DFT results

r2SCAN+rVV10 run on Sn2SSe3 (P-6m2), on the lattice of W2SSe3 finished: density of states within about 0.4 eV of the Fermi level = 0.473 states/eV per atom
DFT-r2SCAN run on CrWVO6 (P-421m) finished: density of states within about 0.4 eV of the Fermi level = 0.190 states/eV per atom, spin polarisation near the Fermi level = 81.65 %, largest spin moment on one atom = 2.835 μB
GFN1-xTB (tight binding) run on NbW2MoSe8 (Pmm2), +2% uniaxial strain along [001], other dimensions held (remark: doubtful: the average over energy may be far from the value at the Fermi level itself, and can even change the other way) finished: density of states within about 0.4 eV of the Fermi level = 0.300 states/eV per atom
DFT-PBEsol run on Pt3Ni5Ge3Si5 (Pm), +1.5% biaxial strain in the (001) plane, other dimensions held finished: density of states within about 0.4 eV of the Fermi level = 0.311 states/eV per atom, energy relative to the unstrained cell = 7.236 meV/atom, mean in-plane stress, positive in tension = 5.617 GPa